Calculated properties

BaMgGa2Sn2 in P-3m1 by r2SCAN -> ε_1 at 633 nm -1.5, imaginary dielectric function ε_2(633 nm) 30
VAlSr2O5 in Ima2 by r2SCAN+U -> calculated min. direct gap 1.25 eV
Sm2Co7B3 in P6/mmm by r2SCAN (remark: 4f levels left out) -> calculated band-gap energy 0.0 eV
Ga6TcGd2 in Fm-3m by r2SCAN -> gadolinium electric field gradient (V_zz) 0.00 ×10²¹ V/m², technetium electric field gradient (V_zz) 0.00 ×10²¹ V/m², gallium electric field gradient (V_zz) -2.83 ×10²¹ V/m², electric field gradient asymmetry η at the gallium nucleus 0.04, absolute value of the nuclear quadrupole coupling constant of gallium 11.7 MHz, highest NQR transition frequency for Ga 5.86 MHz
HgSn4Se8 in R-3m by r2SCAN+rVV10 -> CIELAB lightness L* 61, CIE 1976 a* coordinate -1, yellowness (b*) -6, CIELAB chroma C* 6
CaPd4Zn2Ga in R-3m by r2SCAN -> mean Bader atomic volume of calcium 13.4 Å^3, mean Bader atomic volume of palladium 20.0 Å^3, mean Bader atomic volume of zinc 13.9 Å^3, mean Bader atomic volume of gallium 11.6 Å^3
YbYS3 in Cmcm by r2SCAN -> net magnetization 0.0 Bohr magnetons per atom
PbCa3Te4 in Pmmm by r2SCAN+rVV10 -> minimum calcium–tellurium bond distance d_min 3.16 Å, minimum lead–tellurium bond distance d_min 3.20 Å
SnMgF4 in C2 by r2SCAN+rVV10 -> density-of-states mass m_d* for holes 3.1 m_0, N_V (300 K) 1.3e+20 per cm³, energy separation between the two highest valence bands 1.34 eV
CoFeSi2 in P2_1 by r2SCAN -> bulk elastic modulus 234 GPa
InSbF6 in C2/m by r2SCAN -> first-order pressure coefficient of the electronic gap 83.6 meV/GPa, calculated dE_g/d ln V -1.22 eV, calculated direct band gap deformation potential ∂E_g,dir/∂ln V -0.38 eV, bulk modulus of elasticity 14.5 GPa
Ag4PtCa5 in P4/mmm by r2SCAN -> density of states at the Fermi level with spin-orbit coupling 0.65 per eV per atom
Ir3RhLa2Si4 in P-4m2 by r2SCAN -> Ir 5d electron count per atom (filled states) 8.1, occupied Ir 5d band center relative to the Fermi level -3.24 eV, Si 3p electron count per atom (filled states) 2.7, occupied Si 3p band center relative to the Fermi level -3.91 eV
Sn2VI6 in C2/m by r2SCAN+U+rVV10 -> V atomic magnetic moment μ(V) 2.71 μB
IrTh2As2 in P6_3/mmc by r2SCAN -> imaginary part of the interband dielectric function at 3 eV 13, imaginary part of the interband dielectric function at 5 eV 9.4
Sn2Fr3Br9 in P-3m1, Mössbauer signal from 119Sn nuclei by r2SCAN+rVV10 -> chemical isomer shift of tin relative to SnO2 or CaSnO3 2.46 mm/s, quadrupole splitting (QS) at the Sn site 0.27 mm/s, tin electric field gradient (V_zz) -3.21 ×10²¹ V/m², electric field gradient asymmetry η at the tin nucleus 0.00